When the loss of one H atom from adsorbed HCOOH to the Mo(110) surface, leaving HCOO* and H*, at a fluorine precoverage of 10.7 atoms per nm² (supercell area of 1.12 nm²) is calculated with harmonic transition-state theory on RPBE//rev-vdW-DF2 (remark: the layer has a lower arrangement that the search missed; the barrier may be too high, as the path starts above the reactants' lowest state; any barrier to entering the layer is left out), the log10 of the reactive uptake coefficient at 300 °C, excluding site blocking by the layer is -6.2.

We ran harmonic transition-state theory on rev-vdW-DF2 on the reaction Ru(C6H6)(chd)* → Ru(cyclo[CCHCHCHCHCH])(chd)* + H* on Ru(0001) precovered with 3.8 NH per nm² (1.59 nm² cell, chd: 1,3-cyclohexadiene) (remark: this method missed its lab check on clean surfaces' barriers; any barrier to entering the layer is left out; may be too fast, as any rise to the separated fragments isn't counted) and found that its log10 of the reactive uptake coefficient at 300 °C, excluding site blocking by the layer is -0.5.